First-principles data

r2SCAN meta-GGA predicts that tetragonal Y2Pt4InGa3 intermetallic [P-4m2] has a bare Drude plasma energy of 4.59 eV, a lowest bare plasma energy over all polarisations of 3.77 eV, a lowest plasmon energy of 13.79 eV, a plasmonic figure of merit −ε′/ε″ at 633 nm of 0.49, a solar absorptance of an opaque sample of 39 % and a luminous transmittance T_lum for a 10 nm thin film of 38 %. r2SCAN meta-GGA predicts that tetragonal CaRhPtGa2 intermetallic [P4/nmm] has a bare Drude plasma energy of 4.63 eV, a lowest bare plasma energy over all polarisations of 3.52 eV, a lowest plasmon energy of 13.12 eV, a plasmonic figure of merit −ε′/ε″ at 633 nm of 0.51, a solar absorptance of an opaque sample of 36 % and a luminous transmittance T_lum for a 10 nm thin film of 26 %. r2SCAN meta-GGA predicts that Fe4Pt5Zn [P4/mmm] has a bare Drude plasma energy of 6.48 eV, a lowest bare plasma energy over all polarisations of 6.08 eV, a solar absorptance of an opaque sample of 37 %, a luminous transmittance T_lum for a 10 nm thin film of 17 %, a hyperbolic spectral bandwidth Δ(ħω) of 0.00 eV and an absorptive part ε2 of the interband dielectric function averaged from 800 to 2500 nm of 19. r2SCAN meta-GGA predicts that YTiP2 [R-3m] has a bare Drude plasma energy of 3.66 eV, a lowest plasmon energy of 17.84 eV, a solar absorptance of an opaque sample of 54 %, a luminous transmittance T_lum for a 10 nm thin film of 34 %, a hyperbolic spectral bandwidth Δ(ħω) of 0.00 eV and an absorptive part ε2 of the interband dielectric function averaged from 800 to 2500 nm of 14. r2SCAN meta-GGA predicts that Pt3P2 [C2/c] has a bare Drude plasma energy of 3.28 eV, a lowest bare plasma energy over all polarisations of 3.01 eV, a lowest plasmon energy of 19.92 eV, a solar absorptance of an opaque sample of 42 %, a luminous transmittance T_lum for a 10 nm thin film of 20 % and a hyperbolic spectral bandwidth Δ(ħω) of 0.00 eV. r2SCAN meta-GGA gives monoclinic magnesium zirconium selenide MgZr4Se8 [C2/m] a bare Drude plasma energy of 2.94 eV, a lowest bare plasma energy over all polarisations of 0.83 eV, a lowest plasmon energy of 1.19 eV, a width of the transparency window above the plasmon of 0.48 eV, a solar absorptance of an opaque sample of 66 % and a luminous transmittance T_lum for a 10 nm thin film of 41 %. r2SCAN meta-GGA gives Sr2RhAu3Ge4 [P-4m2] a bare Drude plasma energy of 4.89 eV, a lowest bare plasma energy over all polarisations of 2.92 eV, a lowest plasmon energy of 13.19 eV, a plasmonic figure of merit −ε′/ε″ at 633 nm of 0.67, a solar absorptance of an opaque sample of 37 % and a luminous transmittance T_lum for a 10 nm thin film of 42 %. r2SCAN meta-GGA gives orthorhombic Ba2Mg5In5 intermetallic [Pmmm] a bare Drude plasma energy of 4.33 eV, a lowest bare plasma energy over all polarisations of 3.97 eV, a lowest plasmon energy of 10.04 eV, a plasmonic figure of merit −ε′/ε″ at 633 nm of 0.60, a solar absorptance of an opaque sample of 32 % and a luminous transmittance T_lum for a 10 nm thin film of 25 %. r2SCAN meta-GGA predicts that orthorhombic TiRh6In5 intermetallic [Cmmm] has a bare Drude plasma energy of 3.61 eV, a lowest bare plasma energy over all polarisations of 2.76 eV, a lowest plasmon energy of 12.21 eV, a solar absorptance of an opaque sample of 45 %, a luminous transmittance T_lum for a 10 nm thin film of 19 % and a hyperbolic spectral bandwidth Δ(ħω) of 0.00 eV. r2SCAN meta-GGA predicts that rhombohedral CoIr2Zn intermetallic [R3m] has a bare Drude plasma energy of 6.11 eV, a lowest bare plasma energy over all polarisations of 4.58 eV, a lowest plasmon energy of 22.67 eV, a plasmonic figure of merit −ε′/ε″ at 633 nm of 0.32, a solar absorptance of an opaque sample of 31 % and a luminous transmittance T_lum for a 10 nm thin film of 15 %. r2SCAN meta-GGA gives tetragonal Y2Ir4CuGa3 intermetallic [P-4m2] a bare Drude plasma energy of 3.76 eV, a lowest bare plasma energy over all polarisations of 2.34 eV, a lowest plasmon energy of 15.58 eV, a plasmonic figure of merit −ε′/ε″ at 633 nm of 0.08, a solar absorptance of an opaque sample of 41 % and a luminous transmittance T_lum for a 10 nm thin film of 22 %. r2SCAN meta-GGA predicts that hexagonal Ti6Si2P [P-62m] has a bare Drude plasma energy of 2.36 eV, a lowest bare plasma energy over all polarisations of 1.67 eV, a lowest plasmon energy of 18.70 eV, a plasmonic figure of merit −ε′/ε″ at 633 nm of 0.33, a solar absorptance of an opaque sample of 43 % and a luminous transmittance T_lum for a 10 nm thin film of 32 %. r2SCAN meta-GGA gives CaNiPdSi2 [I-4m2] a bare Drude plasma energy of 5.24 eV, a lowest plasmon energy of 16.10 eV, a plasmonic figure of merit −ε′/ε″ at 633 nm of 0.54, a solar absorptance of an opaque sample of 37 %, a luminous transmittance T_lum for a 10 nm thin film of 43 % and a hyperbolic spectral bandwidth Δ(ħω) of 0.00 eV. r2SCAN meta-GGA predicts that Y3Mg4S8 [C2/m] has a bare Drude plasma energy of 2.55 eV, a lowest bare plasma energy over all polarisations of 1.48 eV, a lowest plasmon energy of 1.27 eV, an interband threshold energy Eib of 3.77 eV, a width of the transparency window above the plasmon of 2.51 eV and a solar absorptance of an opaque sample of 78 %. r2SCAN meta-GGA gives Y4CuSe3 [I4/mmm] a bare Drude plasma energy of 2.95 eV, a lowest bare plasma energy over all polarisations of 2.47 eV, a lowest plasmon energy of 15.18 eV, a solar absorptance of an opaque sample of 56 %, a luminous transmittance T_lum for a 10 nm thin film of 49 % and a hyperbolic spectral bandwidth Δ(ħω) of 0.00 eV. r2SCAN meta-GGA gives orthorhombic Cu3Ag intermetallic [Cmmm] a bare Drude plasma energy of 8.74 eV, a lowest bare plasma energy over all polarisations of 8.54 eV, a lowest plasmon energy of 8.93 eV, a plasmonic figure of merit −ε′/ε″ at 633 nm of 1.7, a solar absorptance of an opaque sample of 18 % and a luminous transmittance T_lum for a 10 nm thin film of 44 %. r2SCAN meta-GGA predicts that Ti2GaN [R3m] has a bare Drude plasma energy of 3.78 eV, a lowest bare plasma energy over all polarisations of 2.76 eV, a lowest plasmon energy of 15.53 eV, a solar absorptance of an opaque sample of 46 %, a luminous transmittance T_lum for a 10 nm thin film of 24 % and a hyperbolic spectral bandwidth Δ(ħω) of 0.00 eV. r2SCAN meta-GGA gives monoclinic LaIrAuSn2 intermetallic [P21/m] a bare Drude plasma energy of 4.53 eV, a lowest bare plasma energy over all polarisations of 3.21 eV, a lowest plasmon energy of 13.49 eV, a plasmonic figure of merit −ε′/ε″ at 633 nm of 0.11, a solar absorptance of an opaque sample of 43 % and a luminous transmittance T_lum for a 10 nm thin film of 34 %. r2SCAN meta-GGA gives tetragonal titanium zinc antimonide Ti10ZnSb5 [I422] a bare Drude plasma energy of 2.10 eV, a lowest bare plasma energy over all polarisations of 1.57 eV, a lowest plasmon energy of 17.61 eV, a solar absorptance of an opaque sample of 47 %, a luminous transmittance T_lum for a 10 nm thin film of 34 % and a hyperbolic spectral bandwidth Δ(ħω) of 0.00 eV. r2SCAN meta-GGA predicts that orthorhombic CaCd2In intermetallic [Cmcm] has a bare Drude plasma energy of 4.35 eV, a lowest bare plasma energy over all polarisations of 3.54 eV, a lowest plasmon energy of 9.61 eV, a plasmonic figure of merit −ε′/ε″ at 633 nm of 0.16, a solar absorptance of an opaque sample of 37 % and a luminous transmittance T_lum for a 10 nm thin film of 15 %. r2SCAN meta-GGA predicts that monoclinic lanthanum gallium silicide La2Ga2Si [C2/m] has a bare Drude plasma energy of 2.76 eV, a lowest bare plasma energy over all polarisations of 2.56 eV, a lowest plasmon energy of 13.18 eV, a solar absorptance of an opaque sample of 48 %, a luminous transmittance T_lum for a 10 nm thin film of 28 % and a hyperbolic spectral bandwidth Δ(ħω) of 0.00 eV. r2SCAN meta-GGA predicts that monoclinic yttrium magnesium sulfide Y5MgS6 [C2/m] has a bare Drude plasma energy of 3.71 eV, a lowest bare plasma energy over all polarisations of 3.12 eV, a lowest plasmon energy of 2.81 eV, a width of the transparency window above the plasmon of 0.00 eV, a plasmonic figure of merit −ε′/ε″ at 633 nm of 2.0 and a solar absorptance of an opaque sample of 31 %. r2SCAN meta-GGA gives hexagonal Zr3Ni2RhGa3 intermetallic [P-62m] a bare Drude plasma energy of 2.77 eV, a lowest bare plasma energy over all polarisations of 1.21 eV, a lowest plasmon energy of 16.41 eV, a solar absorptance of an opaque sample of 47 %, a luminous transmittance T_lum for a 10 nm thin film of 16 % and a hyperbolic spectral bandwidth Δ(ħω) of 0.14 eV. r2SCAN meta-GGA predicts that orthorhombic zirconium platinum nitride Zr3PtN [Cmcm] has a bare Drude plasma energy of 3.46 eV, a lowest bare plasma energy over all polarisations of 3.13 eV, a lowest plasmon energy of 14.00 eV, a plasmonic figure of merit −ε′/ε″ at 633 nm of 0.01, a solar absorptance of an opaque sample of 45 % and a luminous transmittance T_lum for a 10 nm thin film of 25 %. r2SCAN meta-GGA predicts that LaRhSi [P21/c] has a bare Drude plasma energy of 1.99 eV, a lowest bare plasma energy over all polarisations of 1.84 eV, a lowest plasmon energy of 13.95 eV, a solar absorptance of an opaque sample of 48 %, a luminous transmittance T_lum for a 10 nm thin film of 22 % and a hyperbolic spectral bandwidth Δ(ħω) of 0.00 eV. r2SCAN meta-GGA gives trigonal Sc2NiPt3Ga2 intermetallic [P3m1] a bare Drude plasma energy of 4.56 eV, a lowest bare plasma energy over all polarisations of 3.45 eV, a lowest plasmon energy of 13.62 eV, a plasmonic figure of merit −ε′/ε″ at 633 nm of 0.13, a solar absorptance of an opaque sample of 42 % and a luminous transmittance T_lum for a 10 nm thin film of 32 %. r2SCAN meta-GGA predicts that tetragonal LiAcPt2In intermetallic [I-4m2] has a bare Drude plasma energy of 4.36 eV, a lowest bare plasma energy over all polarisations of 4.16 eV, a lowest plasmon energy of 10.79 eV, a plasmonic figure of merit −ε′/ε″ at 633 nm of 0.44, a solar absorptance of an opaque sample of 39 % and a luminous transmittance T_lum for a 10 nm thin film of 43 %. r2SCAN meta-GGA gives tetragonal Ba2AuGa7 intermetallic [P-4m2] a bare Drude plasma energy of 4.44 eV, a lowest bare plasma energy over all polarisations of 2.89 eV, a lowest plasmon energy of 11.81 eV, a plasmonic figure of merit −ε′/ε″ at 633 nm of 0.12, a solar absorptance of an opaque sample of 38 % and a luminous transmittance T_lum for a 10 nm thin film of 20 %. r2SCAN meta-GGA predicts that cubic NbNi4Au intermetallic [F-43m] has a bare Drude plasma energy of 2.35 eV, a plasmonic figure of merit −ε′/ε″ at 633 nm of 0.23, a solar absorptance of an opaque sample of 35 %, a luminous transmittance T_lum for a 10 nm thin film of 18 % and an absorptive part ε2 of the interband dielectric function averaged from 800 to 2500 nm of 69. r2SCAN meta-GGA gives orthorhombic Sr6Ag5Ga intermetallic [Immm] a bare Drude plasma energy of 3.93 eV, a lowest bare plasma energy over all polarisations of 3.43 eV, a lowest plasmon energy of 7.12 eV, a plasmonic figure of merit −ε′/ε″ at 633 nm of 0.24, a solar absorptance of an opaque sample of 37 % and a luminous transmittance T_lum for a 10 nm thin film of 46 %. r2SCAN meta-GGA gives tetragonal lanthanum palladium antimonide LaPd2Sb2 [I4/mmm] a bare Drude plasma energy of 4.10 eV, a lowest bare plasma energy over all polarisations of 3.92 eV, a lowest plasmon energy of 12.98 eV, a solar absorptance of an opaque sample of 46 %, a luminous transmittance T_lum for a 10 nm thin film of 28 % and a hyperbolic spectral bandwidth Δ(ħω) of 0.00 eV. r2SCAN meta-GGA predicts that tetragonal iron rhodium silicide Fe3Rh4Si [I4/mmm] has a bare Drude plasma energy of 4.33 eV, a lowest bare plasma energy over all polarisations of 4.23 eV, a lowest plasmon energy of 17.38 eV, a solar absorptance of an opaque sample of 43 %, a luminous transmittance T_lum for a 10 nm thin film of 18 % and a hyperbolic spectral bandwidth Δ(ħω) of 0.00 eV.